First-principles data

Crystal, Space group, Case, Method, Result
ZrCo3Si4, Pmm2, -, PET-OMat-S (machine-learned potential), ΔHf -0.4 eV per atom
IrAgCuIn, Pmmm, -, GGA-PBEsol, N(E) within ~0.2 eV of EF 0.269 states/eV per atom; Fermi-surface average of vF 6.821 10⁵ m/s
GeSiC2, P-4m2, -1.5% biaxial strain in the (001) plane, SevenNet-0+D3(BJ) (machine-learned potential), strain energy per atom 4.555 meV atom⁻¹; average in-plane stress (σxx + σyy)/2 (tensile > 0) -4.470 GPa
Ge2BiAsTe5, P3m1, -, HSE06@PBE, computed Eg^dir 0.624 eV